Calculated properties

## Tl$_{2}$SeBr$_{4}$Cl$_{2}$ (I4/mmm)
r²SCAN+rVV10 results
ρ$_{calc}$: 5.62 g/cm^3
energy above the convex hull of competing phases: 2 meV per atom
cohesive energy E$_{c}$: 2.44 eV/atom

## ordered Zn$_{2}$NBr$_{0.5}$Cl$_{0.5}$ (P2$_{1}$)
r²SCAN results
ρ$_{calc}$: 4.81 g/cm^3
energy above the convex hull of competing phases: 1 meV per atom
cohesive energy E$_{c}$: 2.84 eV/atom